First-principles data

InGaZnO4 in #10, W_{In}-O_{i} associate, cations ordered, energetically most favourable configuration at each charge / DFT (r2SCAN) (remark: not checked against measurements) / Ω_rel for q = +3 with E_F at the valence-band maximum 15.6 Å3 / ΔV_rel (q = +3, E_F = E_C) 25.1 Å3 / sensitivity of the defect formation energy to biaxial tensile strain in the (001) plane, charge state +3, electron chemical potential at the VBM 201 meV/% / formation energy change per unit tensile strain under [100] uniaxial stress, q = +3, E_F at the valence band maximum -11 meV/%
amorphous Si3N4 with 4.3 NH2 and 4.3 NH per 100 Å² of surface, inhibitor layer of (3-aminopropyl)triethoxysilane (bound by APTES → SiC9H22NO3* + H*, opening a bond of the surface), surface cell area 1.16 nm² / r2SCAN+rVV10 (remark: this method missed its lab check on layers' densities and losses; one patch of a glass that a learned potential made; sensitive to the site; the slab has a lower form; this layer may not form) / number of molecules per unit area at saturation (until sites run out or further molecules gain over 0.5 eV less than the first) 1.7 molecules per nm²
two-step (AB) thermal ALD of Ir on single-crystal Ir(211), A = Ir(CH2CHCH2)(CO)3, B = H2O, doses: 10 Pa for 2 s then 100 Pa for 10 s, with 5 s purges / a mean-field microkinetic model on r2SCAN+rVV10//rev-vdW-DF2 (worse than guessing on published processes) (remark: this model missed its lab check; every site acts as a step edge in the model; the precursor already loosens a ligand as it lands; the model has no sink for the precursor's carbon, so any that stays limits growth; self-limited growth, with solid C favoured; growth that counts as self-limited may still rise with the dose) / net Ir deposition per ALD cycle at 100 °C 8.3 atoms/nm²
WO3 in #14, Fe_{W} / DD-RSH-CAM (remark: this charge state isn't settled) / nearest-neighbor Fe-O distance (charge state -3) 1.90 Å / displacement of Fe from the lattice site in charge state -3 0.08 Å / nearest-neighbor Fe-O distance (charge state -5) 1.86 Å / displacement of Fe from the lattice site in charge state -5 0.12 Å
InN, Mo_{In} / hybrid DFT (HSE06) / nearest-neighbor Mo-N distance (charge state +3) 1.86 Å / displacement of Mo from the lattice site in charge state +3 0.01 Å
substitutional In on one Si site 2.5 Å below the Si-terminated (112) surface of tetragonal WSi2 / RPBE on rescaled rev-vdW-DF2 geometries (remark: the same calculation in rev-vdW-DF2 missed its lab check on pure metals; metastable, as a structure with a displaced host atom lies over 1 eV lower) / substitution energy E_sub with InH3 gas minus 3/2 H2 as the In reservoir and solid Si as the Si reservoir 1.07 eV / energy of segregation from the corresponding site 4.4 Å deep to this site (negative if favorable) 0.26 eV
clean (2 × 1) Si(001) surface, band of the Si-C stretch of CH3 bonded to Si (mixed with the wag of SiH2 bonded to C and Ge; one mode per cell) at the reacting site after the step SiH3CH3(g) → SiH2CH3* + H* (at neighbouring atoms of two dimers in one row (bare Si and bare Ge)), 2.4 nm² surface cell / DFT (PBEsol) (remark: the product may have lower forms) / bond length averaged over the stretching bonds 1.875 Å
an isolated pair of neutral N and V atoms, lowest electronic state found, head-on collision, by centre-of-mass energy / scalar-relativistic MP2 (remark: not checked against measurements) / minimum approach distance at an energy of 1 eV 1.174 Å / minimum approach distance at an energy of 3 eV 1.136 Å / minimum approach distance at an energy of 10 eV 1.042 Å / minimum approach distance at an energy of 30 eV 0.900 Å / minimum approach distance at an energy of 100 eV 0.715 Å / minimum approach distance at an energy of 300 eV 0.541 Å
TiSi2 in #70, Ni in solid solution, chemical potentials bounded by the elemental phases or spontaneous vacancy formation, competing compounds not considered / optB86b-vdW on r2SCAN geometries (remark: not checked against measurements) / equilibrium E_a for interstitial diffusion from the ground-state site, Ti-rich 1.99 eV / equilibrium E_a for interstitial diffusion from the ground-state site, Si-rich 1.83 eV
hydroxylated monoclinic HfO2(-111) with 2.3 terminal and 2.3 bridging OH per nm², after adsorption of 1.5 HF per nm², 1.31 nm² supercell / r2SCAN+rVV10 / shift of the vacuum level from the unmodified surface, relative to the potential deep in the slab -0.28 eV
zircon-type HfSiO4, Bi_{Hf} / DD-RSH-CAM (remark: a charge may not be stable; this method missed its lab check on levels) / full width at half maximum of the emission band at 300 K for electron capture at charge 0 0.79 eV
the first transition state in the aqueous cleavage of the Si-N bond of Si(OH)3-NHSiH3 (a cluster model of silicon nitride) by water (helped by acetic acid), 3 further explicit waters, etchant at 1 mol/L, associative path; at this point: Si-O forms / ωB97M-V/SMD//B3LYP-D4 / Si-N WBO (bond to leaving group) 0.50 / IAO charge on the central Si atom 1.87 e / q_IAO(leaving N) -0.96 e / Wiberg bond order of the Si–O bond being formed 0.21
periodic (100) heterostructure of rutile-structured TiO2 and GeO2, alternating 3 and 3 cation planes, zero stress / DFT-LDA (remark: not checked against measurements) / energy above the phase-separated mixture of 0.5 rutile TiO2 and 0.5 rutile GeO2 5.3 meV per formula unit
reaction TaCl5(g) + 3/2 [AlCl3]2(g) + 7 H2(g) → Al3Ta(s) + 14 HCl(g) / RPBE//rev-vdW-DF2 (remark: this method missed its lab check, putting depositions too far uphill) / electronic reaction energy ΔE_r 12.54 eV / ΔG at 200 °C with each gas at 1 bar 9.37 eV / ΔG at 300 °C with each gas at 1 bar 8.71 eV / ΔG at 400 °C with each gas at 1 bar 8.07 eV
amorphous phase of In-Ga-Zn-O with 2:1:1 cation stoichiometry, Zn atom (bonded to 3 O and 1 H; to 4 O without the defect; 2.20 Å from the defect) at an O vacancy holding two H (charge 0; as two H on metals; the missing O was bonded to 2 In and 2 Zn; nearest metals Zn at 2.0 Å, In at 2.1 Å, In at 2.2 Å, Zn at 2.5 Å and Zn at 3.4 Å) / DFT (r2SCAN) (remark: such values missed their lab check; a learned potential made the glass) / C_Q (e²qQ/h) of ⁶⁷Zn 53.5 MHz / asymmetry parameter of the nuclear quadrupole interaction 0.17
regular Si-Si bond with added NH near the interface of nitrided SiO2 on Si(001), 1.2 angstroms inside the silicon from interface 1 / hybrid DFT (HSE06) (remark: one site in one model; this method missed its lab check) / isotropic Si-29 hyperfine coupling constant of the atom with the largest spin density, charge state -1 -296.6 MHz
cyclo-CCHCHCHCH adsorbed on the Hf/N-terminated HfN(100) surface / rev-vdW-DF2 (remark: the program warned about an electronic state) / nearest-neighbour C_ads–Hf_surf distance 2.29 Å / longest C-C bond length in the adsorbate 1.44 Å / max. C-H bond length (adsorbate) 1.10 Å
reaction MoO2Br2(g) + 3/2 N2H4(g) → Mo(s) + 3/2 N2(g) + 2 HBr(g) + 2 H2O(g) / ωB97M(2) with measured sublimation enthalpies (remark: the same calculation in ωB97M-V missed its lab check) / ΔH(298 K) of reaction -1.41 eV
Y in place of Hf paired with a vacancy of O at the 180° domain wall on (010) in polar orthorhombic (Pca21) Hf0.5Zr0.5O2, with the tetragonal pattern reversed and the polar layers in register, which is locally Pbca, cations ordered in planes that alternate along c, charge +1, defect at (0, 0, 0) and (-0.25, -0.25, 0.25) of the non-polar parent's cell, 3-fold O site, one defect per 53 Å² of wall / r2SCAN+rVV10 (remark: the defect changes its form as the wall passes) / minimum Y bond length in the lower-energy domain 2.17 Å / Bader charge of Y in its preferred domain 2.22 e
GaN, Au_{Ga}, most stable configuration of each charge state / hybrid DFT (HSE06) (remark: a doubtful electronic state; it may have changed its form; not checked against measurements) / change in defect formation energy at -2% biaxial strain in the (001) plane for charge state -1, with the Fermi level at the VBM 128 meV
hydroxylated monoclinic ZrO2(001), with 7.5 bridging OH per nm², reaction O-H* + O-Hf(NMe2)3* → (O)2Hf(NMe2)2* + HNMe2 (later ligand exchange; following O-H* + Hf(NMe2)4 → O-Hf(NMe2)3* + HNMe2; the grafted Hf is bonded to two O and one OH of the surface), 1.07 nm² cell / ωB97M-V//r2SCAN+rVV10 (remark: not checked against measurements; other bonds change too) / reaction energy with products at infinite separation 0.97 eV / reaction energy to the adsorbed products, before desorption -0.16 eV / E_des of the gaseous product 1.13 eV
(111)-oriented TiN with O on every N site of the next growth layer and H attached to one of every three such O atoms, C atom (bonded to H and 2 C; one of 5 alike) of intact adsorbed benzaldehyde, at a coverage of 1.08/nm² / RPBE ΔSCF on r2SCAN+rVV10 geometries (remark: not checked against measurements; an idealized termination; a bond of the surface opens) / core-level C 1s binding-energy shift (relative to C bonded to H and 2 C in gaseous benzaldehyde, 1.38 and 1.40 Å from its heavy neighbours, after adding the adsorbate-free surface's work function) -2.83 eV
CH* on Co/Si-terminated CoSi(100), supercell area of 1.17 nm² / r2SCAN+rVV10//rev-vdW-DF2 (remark: not checked against measurements; the energy of spin polarization is rev-vdW-DF2's; the slab's lower magnetic state isn't used) / adsorbate formation energy averaged over the layer, 3.4 nm⁻², with chemical potentials set by CH4(g) and H2(g) 1.26 eV
amorphous phase of In-Ga-Zn-O with 5:1:3 cation stoichiometry, O atom (bonded to 1 In, 1 Ga and 2 Zn at 1.85 to 2.47 Å), defect-free quenched configuration #2 / LAK on r2SCAN geometries (remark: such values missed their lab check; a learned potential made the glass) / C_Q (e²qQ/h) of ¹⁷O -4.27 MHz
isolated neutral Ti–Ir atom pair, head-on impact, CM-frame energies, lowest electronic state obtained / scalar-relativistic MP2 (remark: not checked against measurements; lacks spin-orbit coupling, which matters here) / minimum approach distance at an energy of 100 eV 1.047 Å
reaction Rh(EtCp)(chd)* + O* → Rh(cyclo[CH2CHCHCHCHCH])(EtCp)* + OH* on Rh(211), chd: 1,3-cyclohexadiene / harmonic transition-state theory on r2SCAN+rVV10//rev-vdW-DF2 (remark: the same calculation in rev-vdW-DF2 missed its lab check on barriers; a bond is so stretched that an adsorbate may be little more than its pieces; the barrier may be too low, as DFT didn't follow the whole path; a much lower path may exist; the slab's lower magnetic state isn't used) / log10 of the reverse rate coefficient in s⁻¹ per surface site at 300 °C, for unit coverages of the reacting species -20.4
Cl replacing Sc at the coincidence interface of Al3Sc(111) with O-terminated α-quartz SiO2(0001), Γ = 1/0.87 atoms/nm², 3:4 interface supercell, twisted by 30°, SiO2 lattice strained 1.7% and 1.7% / DFT (PBEsol) (remark: not checked against measurements; an idealized interface, with no sites tried inside the SiO2; the partner has distorted; a lower structure may exist; the solute relaxes over 1 Å off that site) / impurity segregation energy at the most favourable site with respect to a substitutional lattice site in bulk Al3Sc (negative = exothermic) -3.24 eV
α-Al2O3 in R-3c, B on O's site / hybrid DFT (HSE06) / nearest-neighbor B-Al distance (charge state -2) 1.90 Å / displacement of B from the lattice site in charge state -2 0.05 Å / nearest-neighbor B-Al distance (charge state -3) 1.86 Å / displacement of B from the lattice site in charge state -3 0.02 Å
gas-phase dissociative electron attachment e⁻ + tBuBr → CH3CBr(CH2)CH3 + H⁻, parent molecule: tert-butyl bromide / r2SCAN-D4//ωB97X-D3(BJ) (remark: not checked against measurements) / thermochemical onset at 0 K 3.29 eV
the aqueous oxidation of the Si-Si bond of Si(SiH3)2F-SiH3 (a cluster model of silicon) by peracetic acid, 3 further explicit waters, etchant at 1 mol/L, multistep oxidation / LC-ωPBE-D3(BJ)/SMD//B3LYP-D4 (remark: this method missed its lab check; in ωB97M-V/SMD it lies below a neighboring minimum, so is no barrier from that side) / relative Gibbs free energy of TS1 (Si-O bond forming and 2 H transfers, 25 °C, separated reactants set to zero) 43.8 kJ mol⁻¹
Ti(C2H5)I3 adsorbed on Al-terminated γ-TiAl(110) / rev-vdW-DF2 (remark: this method missed its lab check) / formation energy relative to Ti(s), CH4(g), HI(g) and H2(g) -4.37 eV
amorphous phase of In-Ga-Zn-O with 3:1:1 cation stoichiometry, O atom (bonded to 1 In and 2 Ga; to 2 In and 2 Ga without the defect; 2.61 Å from the defect) at an O vacancy holding two H (charge +2; as one H on metal and a hydroxyl; the missing O was bonded to 1 In and 3 Zn; nearest metals In at 2.0 Å, Zn at 2.1 Å, Zn at 2.3 Å, Zn at 2.8 Å and Zn at 3.1 Å) / LAK on r2SCAN geometries (remark: such values missed their lab check; a learned potential made the glass) / C_Q (e²qQ/h) of ¹⁷O 3.75 MHz